First-principles data

formula, space group, system, theory, computed band gap [eV], experiment
tetragonal CaCo2SiSb, "I4mm, No. 107", -, HISS, 0.00, -
AlB4N3P2, R3m, -2% biaxial strain in the (0001) plane, hybrid DFT (HSE06), 0.86, -
ZnGa2Se2S2, C2, -, SCAN+rVV10, 1.83, -
tetragonal Ni2CuAuSn8, "I4/mmm, No. 139", -, DFT (r2SCAN), 0.00, -
Li2Ta3Nb3O16, C2, -, hybrid DFT (HSE06), 4.60, -
2H-Au, -, -, HISS, 0.00, "Au (phase not stated): band gap = 0 eV (a metal, no gap)"
CaCuPtSi2, I-4m2, +1.2% biaxial strain in the (001) plane, HSEsol, 0.00, -
rhombohedral VMoF6, "R-3, No. 148", uniaxially strained by +0.75% along [11-20], hybrid DFT (HSE06), 2.49, -
trigonal InAl7N8, "P3m1, No. 156", lattice fixed to that of GaAl7N8, hybrid DFT (HSE06), 2.74, -
tetragonal TaVC2, "P4/mmm, No. 123", -, DFT (r2SCAN), 0.00, -
MgAgZn, P-6m2, -, hybrid DFT (HSE06), 0.00, -
SnS, P3m1, +1.5% biaxial strain in the (0001) plane, B3LYP, 1.23, "unstrained SnS (orthorhombic, Pnma): band gap = 1.08 eV"
orthorhombic InAl2P2Sb, "Imm2, No. 44", -, CAM-B3LYP, 3.59, -
cubic Cu2Si, "Fm-3m, No. 225", lattice fixed to that of Cu2Ge, hybrid DFT (HSE06), 0.00, -
NaIrS2, R-3m, -, hybrid DFT (HSE06), 2.16, -
rhombohedral YCo2Zn, "R3m, No. 160", -, hybrid DFT (HSE06), 0.00, -
CaSnS3, R-3c, -, LDA (VWN), 0.43, "CaSnS3 (orthorhombic, Pnma): band gap = 1.72 eV (film)"
trigonal MgSnSe2, "P-3m1, No. 164", lattice fixed to that of MgGeSe2, DFT-PBEsol, 0.00, -
Mg2Ag6B, Fm-3m, on the lattice of Mg2Pt6B, hybrid DFT (HSE06), 0.00, -
YHfPt4Ge2, P-6m2, -, BEEF-vdW, 0.00, -
tetragonal PtCuNi2, "P4/mmm, No. 123", -, hybrid DFT (HSE06), 0.00, -
tetragonal NbRuSi2, "P4/nmm, No. 129", -, HSE12s, 0.00, -
Sn2HfGeN4, Cm, +2% uniaxial strain along [010], DFT-PBEsol, 1.19, -
monoclinic Cd2V2O7, "C2/m, No. 12", -, hybrid DFT (HSE06), 3.92, -